At the SevenNet-l3i5 (machine-learned potential) level, Hf₂Ni₂GaBi (I-42d, No. 122) shows a volume of 18.9 Å³/atom.
According to r²SCAN+rVV10, BaOsFeO₆ (P312, No. 149) (remark: doubtful: the run may have ended in a false, metastable or unconverged electronic or spin state) has an electronic density of states near the Fermi level (within about 0.4 eV) of 0.389 states/eV per atom, an electron spin polarization in an energy window around E_F of -60.66 % and a highest spin magnetic moment among all atomic sites of 1.473 μ_B.
According to HSE, Sc₂Pd₂Ag(100) surface (P4/mbm, No. 127) (film thickness 7.3 Å) has a work function φ of 3.23 eV.
At the HSE level, HfRhSi (Pnma, No. 62) shows a computed VBM–CBM gap of 0.00 eV.
At the GGA-PBEsol level, NiCuZnAl(110) surface (P4mm, No. 99) (film thickness 6.1 Å) shows a computed VBM–CBM gap of 0.00 eV.
At the GGA-PBEsol level, Co₃Ga₂Ge₂(100) surface (Immm, No. 71) (film thickness 3.9 Å) shows a work function φ of 4.82 eV.
According to GAM, TiVO₄ (I4₁md, No. 109) has an electronic density of states near the Fermi level (within about 0.4 eV) of 0.312 states/eV per atom, an electron spin polarization in an energy window around E_F of 98.99 % and a highest spin magnetic moment among all atomic sites of 1.096 μ_B.
According to HSE, a neutral V_W center (4-fold site) in AgBiW₂O₈ (C2/m, No. 12) (periodic cell with 24 atoms) has a computed electronic gap between occupied and empty levels of 1.310 eV, a total spin magnetic moment of the cell of 2 μ_B and a highest spin magnetic moment among all atomic sites of 0.419 μ_B.
At the HSE06+D3(BJ) level, a S_I center in ordered ZrI₀.₅Br₂.₅ (Amm2, No. 38) (site fraction 1/4) shows a computed electronic gap between occupied and empty levels of 0.000 eV.
At the PET-MAD-S 1.6 (machine-learned potential) level, a P_C center (site 7 of 8) in W₃Si₅C₈ (Pm, No. 6) (site fraction 1/16) shows a ΔE_sub of 0.43 eV.
At the GGA-PBEsol level, KHfO3 (C2/c) shows a volume of 16.3 Å³/atom.
According to r²SCAN, a Hg_Ag center in YbAgSe₂ (P2₁2₁2₁, No. 19) (site fraction 1/8) (remark: doubtful: two programs disagree under PBEsol) has an electronic density of states near the Fermi level (within about 0.4 eV) of 2.935 states/eV per atom.
According to GGA-PBEsol, Ti₄MoBi (C2/m, No. 12) (remark: without LO-TO splitting) has a highest phonon wavenumber at q = 0 (without LO–TO splitting) of 306 cm-1.
At the r²SCAN+SOC level, La₂PdAl₆(10-10) surface (P-3m1, No. 164) (film thickness 15.7 Å) shows a computed VBM–CBM gap of 0.00 eV.
According to WC, a P_Mg center in wurtzite MgTe (P6₃mc, No. 186) (site fraction 1/24) (remark: doubtful: it includes the strain energy of another functional's geometry) has a ΔE_sub of 3.91 eV.
At the r²SCAN level, a neutral Hg_S center in CdHgSTe (I2₁2₁2₁, No. 24) (periodic cell with 32 atoms) shows a mean radial displacement of the defect's first coordination shell (positive outward) of 0.155 Å and a largest host-atom relaxation distance of 0.695 Å.
At the r²SCAN level, Ca₂Pd (P-62m, No. 189) shows a ΔH_f of -0.51 eV atom⁻¹.
At the DD-r²SCANH level, a N_O center in CsCOF₃ (P2₁/c, No. 14) (site fraction 1/4) shows a computed width of the largest electronic gap close to E_F of 7.074 eV, a computed electronic gap between occupied and empty levels of 7.074 eV, a total spin magnetic moment of the cell of 1 μ_B and a highest spin magnetic moment among all atomic sites of 0.606 μ_B.
At the HISS+SOC level, Pb₃SnS₃Se(11-20) surface (R3m, No. 160) (film thickness 8.4 Å) shows a computed VBM–CBM gap of 1.52 eV.
At the GGA-PBEsol level, a neutral Oᵢ center in RaMn₂O₃ (C2/m, No. 12) (36 atoms per supercell, pure elements as reference) shows a defect formation energy of -2.25 eV.
According to HSE, KGeF₂Cl (P2₁/m, No. 11) has a computed VBM–CBM gap of 4.73 eV.
At the GGA-PBEsol level, a Mg_Al center (site 3 of 3) in Ga₅Al₃N₆P₂ (Cm, No. 8) (site fraction 1/6) shows a ΔE_sub of 0.91 eV.
According to BEEF-vdW, ScAgGa(100) surface (Immm, No. 71) (film thickness 8.9 Å) has a work function φ of 4.42 eV.
According to HSE, a Lu_Cr center (14-fold site) in A15 Cr (12.5% Lu substitution) has an electronic density of states near the Fermi level (within about 0.4 eV) of 0.715 states/eV per atom.
At the BEEF-vdW level, a neutral Hᵢ center in ordered AlAs₀.₇₅Sb₀.₂₅ (I2₁2₁2₁, No. 24) (32 atoms per supercell, pure elements as reference) (remark: doubtful: it includes the strain energy of another functional's geometry) shows a defect formation energy of 2.03 eV.
According to r²SCAN, FeCoPt₄Ni₃ (Cm, No. 8) (remark: doubtful: it includes the strain energy of another functional's geometry) has a Fe₂Pt₄Ni₃–Co₂Pt₄Ni₃ mixing energy (C2/m endmembers as reference) of 0.383 meV atom⁻¹.
According to r²SCAN+rVV10, a neutral V_O center (site 3 of 4) in MgCrP₂O₇ (C2, No. 5) (periodic cell with 33 atoms) has a total spin magnetic moment of the cell of 12 μ_B and a highest spin magnetic moment among all atomic sites of 3.353 μ_B.
At the r²SCAN level, a neutral Ge_V center (site 1 of 5) in V₁₂RuGe₃ (Pmmm, No. 47) (periodic cell with 32 atoms) shows a mean radial displacement of the defect's first coordination shell (positive outward) of 0.023 Å and a largest host-atom relaxation distance of 0.118 Å.
According to PET-OMat-S (machine-learned potential), PbSn₄Te₅ (I4/m, No. 87) has a volume of 33.4 Å³/atom.
At the MACE-MPA-0 (machine-learned potential) level, NaGeBiTe₃ (P3m1, No. 156) shows a volume of 31.6 Å³/atom.
At the GGA-PBEsol level, NbFeNiGa(100) surface (I-4m2, No. 119) (film thickness 7.7 Å) shows a surface energy γ of 2.50 J/m^2.
According to GGA-PBEsol, SrH₂PbO₂Br₂ (Cm, No. 8) (remark: without LO-TO splitting) has a highest phonon wavenumber at q = 0 (without LO–TO splitting) of 3605 cm-1.